At the r2SCAN on HSE06 geometries level, the complex formed by a Si-for-Hf substitution and Cu at an interstitial site in monoclinic HfO$_{2}$ (P2$_{1}$/c) (charge 0, spin 1/2, about C1 symmetry, nucleus: O with 1 Si at 1.64 Å and 2 Hf at 2.08 to 2.19 Å, 3.1 Å from the atom with the most spin) (remark: in a test radical the isotropic part was over 25% off the all-electron value) shows an isotropic ¹⁷O hyperfine coupling a of -38.2 MHz and an axial ¹⁷O hyperfine coupling b (A∥ = a + 2b) of -5.55 MHz.
At the HSE06 hybrid DFT level, a Ga-for-Zr substitution in m-ZrO$_{2}$ (charge +2, spin 3/2, about C1 symmetry, nucleus: O with 1 Ga at 1.92 Å and 3 Zr at 2.22 to 2.47 Å, 3.25 Å from the atom with the most spin) (remark: a lower, rearranged state exists) shows an isotropic ¹⁷O hyperfine coupling a of -2.92 MHz, an axial ¹⁷O hyperfine coupling b (A∥ = a + 2b) of -2.89 MHz, a quadrupole coupling eQVzz/h of ¹⁷O of -2.83 MHz, a field-gradient asymmetry η of 0.43, a net spin on the atom (in its Voronoi cell) of 0.049 electrons and a net s spin on the atom (in its PAW sphere) of 0.001 electrons.
According to PBEsol on HSE06 geometries, the complex formed by a N-for-O substitution and a Ta-for-Hf substitution in HfZrO$_{4}$ (Pc) (polar orthorhombic phase, Hf and Zr in alternate (001) planes, charge -1, spin 1/2, on the O site with 2 Hf and 2 Zr at a mean 2.19 Å, about C1 symmetry, nucleus: O with 1 Hf at 2.13 Å, 2 Zr at 2.13 to 2.19 Å and 1 Ta at 2.24 Å, 2.24 Å from the atom with the most spin) has an isotropic ¹⁷O hyperfine coupling a of 0.43 MHz, an axial ¹⁷O hyperfine coupling b (A∥ = a + 2b) of -4.01 MHz, a quadrupole coupling eQVzz/h of ¹⁷O of 0.76 MHz and a net spin on the atom (in its Voronoi cell) of 0.047 electrons.
According to r2SCAN on HSE06 geometries, the complex formed by a Ge-for-Al substitution and a Hf-for-Al substitution in alpha-Al$_{2}$O$_{3}$ (charge +1, spin 1/2, about C3 symmetry, nucleus: O with 4 Al at 1.86 to 1.98 Å, 4.91 Å from the atom with the most spin, mean of 3 alike) (remark: this charge is never the stable one; in a test radical the isotropic part was over 25% off the all-electron value) has an isotropic ¹⁷O hyperfine coupling a of -4.24 MHz and an axial ¹⁷O hyperfine coupling b (A∥ = a + 2b) of -0.95 MHz.